Computed values

Co4Fe5Ge in C2/m / r2SCAN / bulk elastic modulus: 184 GPa
MgK6Te4 in P6_3mc / r²SCAN+rVV10 / E_f: -1.24 eV per atom